Computed values

| compound | symmetry | system | method | d_min(Zr–Si), q = 0 [Å] | displacement of Zr from the lattice site in charge state 0 [Å] |
|---|---|---|---|---|---|
| zinc-blende GeSi | F-43m | Zr on Ge's site | DFT-r2SCAN | 2.52 | 0.97 |
| ordered Ge0.25Si0.75 | P-4m2 | Ge-site Zr (Zr_Ge), ordered alloy | DFT-r2SCAN | 2.53 | 0.93 |